formula, symmetry, system, theory, remark, result
BaAgBi, P63/mmc, "(0001) surface, ending in half a plane of Ba over AgBi", r2SCAN+rVV10, -, tensile surface stress averaged over directions 0.0 N/m
ScF3, "Pm-3m, No. 221", interstitial Cu atom (Cu(i)), r2SCAN with HSE06 band edges, further charges may be stable, transition level above valence band (+2/+1) 3.79 eV; transition level below conduction band (+2/+1) 5.01 eV; transition level above valence band (+1/-1) 7.03 eV; transition level below conduction band (+1/-1) 1.77 eV
Ca2In, Pnma, "(101) surface, ending in In over Ca and Ca", DFT (r2SCAN), -, outer atoms move out from slab middle (In) -0.17 Å
ordered Hf0.5Zr0.5O2, "Pc, No. 7", "La–Sr complex (LaZr–SrHf), an ordered alloy", DFT (r2SCAN), the host may rearrange around La_Zr–Sr_Hf(+2); the host may rearrange around La_Zr–Sr_Hf(+1), transition level above valence band (+2/+1) -0.17 eV
K3Co2F7, "C2, No. 5", "(010) slab, K3Co2F7-terminated, with K3Co2F7 beneath, from the bulk band edges", r2SCAN+U, -, electron affinity 1.27 eV
ZrP2S6, "P42/m, No. 84", interstitial H atom (H(i)), r2SCAN with HSE06 band edges, -, transition level above valence band (+1/-1) 1.81 eV; transition level below conduction band (+1/-1) 0.69 eV
MoCr2MnAl2, "P4mm, No. 99", "neutral Mn vacancy (VMn), Mn-rich", DFT (r2SCAN), -, unrelaxed formation energy 2.14 eV; change of net moment -1.6 μB
KS2O3, Cc, "F on O's site, site 4a at 0.12 0.06 0.44", hybrid DFT (HSE06), -, transition level above valence band (+1/0) 2.16 eV; transition level below conduction band (+1/0) 2.96 eV; transition level above valence band (0/-1) 2.69 eV; transition level below conduction band (0/-1) 2.42 eV
PdSi3P4, "I-42m, No. 121", "(101) slab, terminated by a half layer of Pd, with P beneath", DFT (r2SCAN), -, outer atoms move out from slab middle (Pd) -1.35 Å
YSc2N3, "P-3m1, No. 164", "Y-site Mg (MgY), in the growth that favours it most", r2SCAN with HSE06 band edges, -, formation energy with Fermi level at valence band top (charge 0) 1.19 eV; formation energy with Fermi level at valence band top (charge -1) 1.19 eV
Cd2ZnTe3, "Cc, No. 9", Zn-site Li (LiZn), DD-RSH-CAM, -, transition level above valence band (0/-1) 0.05 eV; transition level below conduction band (0/-1) 2.13 eV
SrCa5O6, "C2/m, No. 12", "Ca-site Fe (FeCa), site 4h at 0 0.17 0.5, in the growth that favours it most", r2SCAN with HSE06 band edges, -, formation energy with Fermi level at valence band top (charge +3) -2.44 eV; formation energy with Fermi level at valence band top (charge +2) -2.29 eV; formation energy with Fermi level at valence band top (charge +1) -1.35 eV; formation energy with Fermi level at valence band top (charge 0) 1.32 eV; formation energy with Fermi level at valence band top (charge -1) 5.70 eV
orthorhombic Sc2Mo3O12, -, "O vacancy (VO), site 8d at 0.24 0.32 0.49", r2SCAN with HSE06 band edges, further charges may be stable, zero phonon line (hole capture at charge +1) 3.51 eV; relaxation energy (hole capture at charge +1) 0.98 eV; mean phonon energy (hole capture at charge +1) 83 meV; lower bound on the Huang Rhys factor (hole capture at charge +1) 11.9; classical barrier to nonradiative capture (hole capture at charge +1) 1.62 eV; emission peak if radiative (hole capture at charge +1) 2.52 eV
defect chalcopyrite MnGa2Se4, -, "(100) slab, terminated by a half layer of Se, with MnGa2 beneath", DFT (r2SCAN), -, filled surface states above valence top 0.62 eV; tensile surface stress averaged over directions 0.0 N/m
sinnerite (Cu6As4S9), -, "S-site N (NS), site 1a at 0.25 0.49 1.01", r2SCAN with HSE06 band edges, -, transition level above valence band (0/-1) 0.04 eV; transition level below conduction band (0/-1) 1.07 eV
Be2Ge2AsP3, "C2, No. 5", Be-site Li (LiBe), hybrid DFT (HSE06), -, transition level above valence band (0/-1) 0.04 eV; transition level below conduction band (0/-1) 1.45 eV
monoclinic ZrO2, -, Ti–vacancy complex (TiZr–VZr), PBE0, some electrons of Ti_Zr–v_Zr(-5) may be the host's own; Ti_Zr–v_Zr(-5) may not be converged; Ti_Zr–v_Zr can rearrange into a lower defect, transition level above valence band (-4/-5) 5.16 eV
SiSe2, "I-42d, No. 122", "native Se interstitial (Se(i)), in the growth that favours it most", r2SCAN+rVV10 with HSE06 band edges, further charges may be stable, formation energy with Fermi level at valence band top (charge +3) 0.95 eV; formation energy with Fermi level at valence band top (charge +2) 0.58 eV; formation energy with Fermi level at valence band top (charge +1) 0.86 eV; formation energy with Fermi level at valence band top (charge 0) 1.25 eV; formation energy with Fermi level at valence band top (charge -1) 4.23 eV; formation energy with Fermi level at valence band top (charge -2) 7.18 eV
MgGeTe2, "R-3m, No. 166", "Te antisite on the Ge site (TeGe), in the growth that favours it most", r2SCAN+rVV10 with HSE06 band edges, further charges may be stable, formation energy with Fermi level in mid gap 1.16 eV
monoclinic HfO2, -, vacancy–vacancy complex (VHf–VO), DFT (r2SCAN), the host may rearrange around v_Hf–v_O(+2); a lower state of v_Hf–v_O(+2) may be missing; the host may rearrange around v_Hf–v_O(+1), transition level above valence band (+2/+1) -0.03 eV
MnIn4SnS8, R3m, "(0001) surface, ending in Mn over In and, on the other side, ending in 3 S over S", DFT (r2SCAN), -, mean surface energy 0.41 J/m²; mean tensile surface stress averaged over directions 0.6 N/m
CaCo3(P2O7)2, "P21/c, No. 14", "(100) slab, terminated by O (out of PO), with a half layer of Ca, P (out of PO) and O beneath, from the bulk band edges", hybrid DFT (HSE06), -, electron affinity 3.13 eV
graphite (C), "P63/mmc, No. 194", isolated In solute atom, r2SCAN+rVV10, it replaces C, heat of solution from its element 9.57 eV; heat of solution at saturation 9.57 eV; change of volume 9.3 Å³ per solute atom; strongest binding with a neighbouring vacancy 9.26 eV
HoCoGa, Pnma, "(101) surface, ending in Ho over Ga", DFT (r2SCAN), -, tensile surface stress averaged over directions 1.4 N/m
Li2PaBr6, "P-31m, No. 162", -, r2SCAN+rVV10, -, energy above hull 0.0 meV/atom; cohesive energy 3.83 eV/atom; density 4.66 g/cm³; formation energy with spin-orbit coupling -1.717 eV/atom
Na3SiSe4, P21/c, "Sb on Se's site, site 4e at 0.48 0.15 0.22, in the growth that favours it most", r2SCAN+rVV10 with HSE06 band edges, -, formation energy with Fermi level in mid gap 2.14 eV
CoRe2O8, "P-3m1, No. 164", -, r2SCAN+U+rVV10, -, calculated layer band gap 3.19 eV; calculated layer least direct gap within one spin 3.22 eV; calculated layer band gap with spin-orbit coupling 3.18 eV
Nd2Zn6Ge3, "P-62m, No. 189", "(10-10) slab, Ge-terminated, with Nd beneath", DFT (r2SCAN), -, tensile surface stress averaged over directions 0.0 N/m
γ-CuMoO4, P-1, "(01-1) surface, ending in 3 O over O", DFT (r2SCAN), -, calculated gap at face 1.16 eV
CuAl0.875In0.125Se2, "I-42d, No. 122", random solid solution, DFT (r2SCAN), -, mixing energy 3.4 meV/atom; interaction parameter 0.126 eV per shared site; density 4.90 g/cm³; volume above Vegard's law 0.0 %
Mn7ZnN2, P4/mmm, "(101) surface, ending in half a plane of MnZn over Mn2N", DFT (r2SCAN), -, surface energy 1.78 J/m2
Cu2CdSiSe2S2, "C2, No. 5", "(101) slab, Cu2CdSiSe2S2-terminated, with Cu2CdSiSe2S2 beneath", DFT (r2SCAN), -, tensile surface stress averaged over directions 0.4 N/m